{"formula": "Zr2Ni deposited on diamond(100)", "xc": "r²SCAN with HSE06 band edges", "remark": "this method failed its lab check", "electron barrier height [eV]": 3.77, "hole barrier height [eV]": 1.52}
{"formula": "film of D03 LaMg3(110) on hexagonal CdS(11-20)", "xc": "r²SCAN+rVV10 with HSE06 band edges", "remark": "this method failed a lab check: a barrier's change between two metals on one substrate", "electron barrier height [eV]": -0.15, "hole barrier height [eV]": 2.34}
{"formula": "V4As3 deposited on InGaP2(110)", "xc": "r²SCAN with HSE06 band edges", "remark": "this method failed its lab check", "electron barrier height [eV]": 0.85, "hole barrier height [eV]": 0.89}
{"formula": "NiAs2 deposited on β-Ga2O3(100)", "xc": "r²SCAN with HSE06 band edges", "remark": "this method failed its lab check", "electron barrier height [eV]": 1.51, "hole barrier height [eV]": 2.68}
{"formula": "Ti2N deposited on ZnO(0001)", "xc": "r²SCAN with HSE06 band edges", "remark": "this method failed its lab check", "electron barrier height [eV]": -0.23, "hole barrier height [eV]": 2.73}
{"formula": "CoAl deposited on GaAs(100)", "xc": "r²SCAN with HSE06 band edges", "remark": "this method failed a lab check: a barrier's change between two contacts on one III–V crystal; this method failed a lab check: a barrier's change between two nitrides or other such compounds on Si or Ge", "electron barrier height [eV]": 0.62, "hole barrier height [eV]": 0.60, "measured": "CoAl on GaAs: Schottky barrier for electrons = 0.9 eV (MESFET gate, highest value reached)"}
{"formula": "Ni4B3 deposited on ZnS(110)", "xc": "r²SCAN with HSE06 band edges", "remark": "this method failed its lab check", "electron barrier height [eV]": 1.35, "hole barrier height [eV]": 2.01}
{"formula": "Er3Si5 deposited on Si(110), with segregated Cl", "xc": "r²SCAN with HSE06 band edges", "remark": "this method failed its lab check; 4f levels left out", "electron barrier height [eV]": 0.60, "hole barrier height [eV]": 0.52}